Si(001)-(2×1) with all other surface sites capped by H, reaction GeH4(g) → GeH3* + H* (dissociative adsorption) at neighbouring atoms of two dimers in one row (bare Si and bare Si), 2.36 nm² cell / rev-vdW-DF2//r2SCAN+rVV10 (remark: not checked against measurements) / adsorption energy before reaction (negative if bound): -0.37 eV / reaction energy (from the separated reactants to the product): -2.59 eV
amorphous SiO2 with 4.1 OH per nm², etch step (*O)3SiF + CH3F(g) → (*O)2SiF2 + *OCH3 (CH3F breaking the Si-O back bond), at the Si that starts bonded to F at 1.58, O at 1.60, O at 1.61 and O at 1.63 Å, whose 1.63 Å bond breaks, 1.45 nm² cell / HSE06-D3(BJ)//r2SCAN+rVV10 with a ωB97M-V cluster correction (remark: not checked against measurements; one patch of a glass that a learned potential made; one site of one small amorphous model; the reference surface relaxed to a lower form; the surface is metastable, as it has a lower form) / adsorption energy before reaction (negative if bound): -0.37 eV / reaction energy (from the separated reactants to the product): -1.42 eV